Rh(100) with adsorbed C2 was studied in RPBE//rev-vdW-DF2 (remark: the same calculation in rev-vdW-DF2 missed its lab check), where its formation energy ΔEf with respect to gaseous CH4 and H2 equals 3.78 eV.
an O vacancy in the interfacial region of orthorhombic Hf0.5Zr0.5O2(100) on amorphous Al2O3 (0.1 Å into the orthorhombic Hf0.5Zr0.5O2 from interface 2, at a site bonded to 1 Al + 1 Hf + 1 Zr, Fermi level at the VBM of orthorhombic Hf0.5Zr0.5O2, against O2 molecules) was studied in HSE06 hybrid DFT (remark: one site in one model; not checked against measurements), where its formation energy, charge state +2 equals -2.25 eV, its formation energy, charge state +1 equals 2.38 eV and its formation energy, charge state 0 equals 6.34 eV.
Within HISS, Ta on Hf's site near the interface of monoclinic HfO2(001) on amorphous SiO2 (1.0 Å into the monoclinic HfO2 from interface 2, at a site bonded to 7 O, Fermi level at the VBM of monoclinic HfO2, against bcc Ta and hcp Hf) (remark: one site in one model; a hybrid's energy for a metal is a doubtful reference; not checked against measurements) is found to have a formation energy, charge state +1 of -2.01 eV, a formation energy, charge state 0 of 3.39 eV and a formation energy, charge state -1 of 9.85 eV.
CH3CHOH on Ru(0001) with 1.9 preadsorbed MeCp ligands per nm² (1.59 nm² cell) was studied in optB88-vdW//rev-vdW-DF2 (remark: the same calculation in rev-vdW-DF2 missed its lab check on clean surfaces), where its formation energy relative to CH4(g), H2O(g) and H2(g) equals 1.37 eV.
an O vacancy near the interface of HfO2 on GaN(0001) (3.0 Å into the amorphous HfO2 from interface 1, the Ga face, (0001), of GaN against HfO2, at a site bonded to 3 Hf, Fermi level at the VBM of GaN, against O2 molecules) was studied in HSE06 hybrid DFT (remark: one site in one model; the defect moves or rebonds away from this site; a lower structure may be missing; not checked against measurements), where its formation energy, charge state +2 equals -2.00 eV.
Within rev-vdW-DF2, CHCHCC adsorbed on Al/Ru-terminated RuAl(110) (remark: this method missed its lab check) is found to have a formation energy ΔEf with respect to gaseous CH4 and H2 of 4.52 eV.
Within optB88-vdW//rev-vdW-DF2, Pt(111) with adsorbed CCHCHCO (remark: the same calculation in rev-vdW-DF2 missed its lab check) is found to have a formation energy relative to CH4(g), H2O(g) and H2(g) of 4.64 eV.
interstitial Si near the interface of SiO2 on Si(001) (model 3) (2.3 Å into the amorphous SiO2 from interface 1, bonded to 2 O + 2 Si at charge +2, bonded to 3 Si at charge -2, Fermi level at the VBM of Si, against Si) was studied in r2SCAN meta-GGA (remark: one site in one model; its depth differs with its charge; not checked against measurements), where its formation energy, charge state -1 equals 2.70 eV and its formation energy, charge state -2 equals 4.63 eV.
Within optB88-vdW//rev-vdW-DF2, SiH2CH3 adsorbed on the PF3-precovered (2.6 nm⁻²), Ni/Si-terminated NiSi(111) surface (1.16 nm² cell) (remark: the same calculation in rev-vdW-DF2 missed its lab check on clean surfaces; the layer rearranges into a higher form than its reference, and a lower one may exist) is found to have a formation energy relative to CH4(g), SiH4(g) and H2(g) of -0.52 eV and a weakening of adsorption relative to the clean surface (positive if weaker) of 0.23 eV.
interstitial F in amorphous Ga-Zn oxide (Ga:Zn = 2:1) (at a site where it rests at charge -1 as a fluoride ion, with F bonded to Ga at 1.89 Å, Zn at 2.16 Å, Fermi level at the conduction band minimum, against ½F2) was studied in r2SCAN meta-GGA (remark: a learned potential made the glass; not checked against measurements; one site in one model), where its formation energy of the defect in the -1 charge state equals -3.26 eV.
F on O's site in amorphous Ga-Zn oxide (Ga:Zn = 5:1) (at an O site originally bonded to Ga at 1.86 Å, Ga at 1.86 Å, Ga at 1.95 Å, Fermi level at the conduction band minimum, against ½F2 and ½O2) was studied in HISS (remark: a learned potential made the glass; not checked against measurements; one site in one model), where its formation energy of the defect in the +1 charge state equals 0.66 eV and its formation energy of the defect in the -1 charge state equals -0.64 eV.
interstitial O near the interface of HfO2/SiO2 on Si(110) (0.7 Å into the amorphous SiO2 from interface 1, the upper (110) face of Si against SiO2, bonded to 2 Si at charge 0, bonded to 2 Si at charge -2, Fermi level at the VBM of Si, against O2 molecules) was studied in r2SCAN meta-GGA (remark: one site in one model; the defect moves or rebonds away from this site; not checked against measurements), where its formation energy, charge state 0 equals -4.12 eV.